At the HSE06 level, an Y dopant on a Zr site (YZr) in m-ZrO2 (charge state 0, total spin 1/2, approximate point group C1) (remark: a lower, rearranged state exists) shows a net spin on all the O atoms of 1.04 electrons, a net spin on all the Y atoms of -0.01 electrons and a net spin on all the Zr atoms of -0.04 electrons. According to PBEsol on HSE06 geometries, a Tc dopant on a Ti site (TcTi) in tetragonal SrTiO3 (I4/mcm) (charge state -1, spin S = 1, roughly C2h local symmetry) (remark: some of the distortion may be the host's own) has a net spin on all the O atoms of 0.50 electrons, a net spin on all the Sr atoms of 0.01 electrons, a net spin on all the Tc atoms of 1.37 electrons and a net spin on all the Ti atoms of 0.12 electrons. According to HSE06, Re on Zn's site in wurtzite ZnO (P63mc) (charge +3, spin 1, about C3v symmetry) has a net spin on all the O atoms of 0.46 electrons, a net spin on all the Re atoms of 1.48 electrons and a net spin on all the Zn atoms of 0.06 electrons.